Crystal; Space group; Method; Result
Cs₃AlTe₃; P2₁/c; r2SCAN+rVV10; "average frequency weighted by the Cs partial VDOS 51 cm⁻¹; average frequency weighted by the Al partial VDOS 274 cm⁻¹; average frequency weighted by the Te partial VDOS 82 cm⁻¹"
V₂(SO₄)₃; C2/c; r2SCAN+U; "average frequency weighted by the V partial VDOS 285 cm⁻¹; average frequency weighted by the S partial VDOS 684 cm⁻¹; average frequency weighted by the O partial VDOS 520 cm⁻¹"
Ba2Zn2SbAsF2; P4mm; r2SCAN; "first moment of the normalized phonon density of states 139 cm⁻¹; Debye characteristic temperature from the first moment of the phonon spectrum 267 K; largest gap in the vibrational density of states (VDOS) 0 cm⁻¹; zero-point energy 25.9 meV atom⁻¹; specific heat at constant volume at 298 K 0.298 J/g·K"
ZnSnAsP; I212121; r2SCAN; "average frequency weighted by the Zn partial VDOS 147 cm⁻¹; average frequency weighted by the Sn partial VDOS 137 cm⁻¹; average frequency weighted by the As partial VDOS 177 cm⁻¹; average frequency weighted by the P partial VDOS 289 cm⁻¹"
Ca₃Se₂S; P3̄m1; r2SCAN+rVV10; "average frequency weighted by the Ca partial VDOS 183 cm⁻¹; average frequency weighted by the Se partial VDOS 134 cm⁻¹; average frequency weighted by the S partial VDOS 209 cm⁻¹"
In₂SiTe; I4̄2d; r2SCAN+rVV10; "average frequency weighted by the In partial VDOS 106 cm⁻¹; average frequency weighted by the Si partial VDOS 300 cm⁻¹; average frequency weighted by the Te partial VDOS 103 cm⁻¹"
GaTi₄N₃; P6₃/mmc; r2SCAN; "average frequency weighted by the Ga partial VDOS 148 cm⁻¹; average frequency weighted by the Ti partial VDOS 286 cm⁻¹; average frequency weighted by the N partial VDOS 553 cm⁻¹"
Ag2SiSe3; P21/c; r2SCAN; "average frequency weighted by the Ag partial VDOS 69 cm⁻¹; average frequency weighted by the Si partial VDOS 356 cm⁻¹; average frequency weighted by the Se partial VDOS 142 cm⁻¹"
BaIn₂F₈; C2/m; r2SCAN; "average frequency weighted by the Ba partial VDOS 108 cm⁻¹; average frequency weighted by the In partial VDOS 175 cm⁻¹; average frequency weighted by the F partial VDOS 292 cm⁻¹"
CaLa2S2F4; I4/mmm; r2SCAN; "average frequency weighted by the Ca partial VDOS 207 cm⁻¹; average frequency weighted by the La partial VDOS 127 cm⁻¹; average frequency weighted by the S partial VDOS 231 cm⁻¹; average frequency weighted by the F partial VDOS 250 cm⁻¹"
Ag₂HgSiTe₄; I4̄2m; r2SCAN+rVV10; "average frequency weighted by the Ag partial VDOS 82 cm⁻¹; average frequency weighted by the Hg partial VDOS 54 cm⁻¹; average frequency weighted by the Si partial VDOS 306 cm⁻¹; average frequency weighted by the Te partial VDOS 109 cm⁻¹"
AgZnPS4; I-4; r2SCAN; "average frequency weighted by the Ag partial VDOS 73 cm⁻¹; average frequency weighted by the Zn partial VDOS 140 cm⁻¹; average frequency weighted by the P partial VDOS 400 cm⁻¹; average frequency weighted by the S partial VDOS 259 cm⁻¹"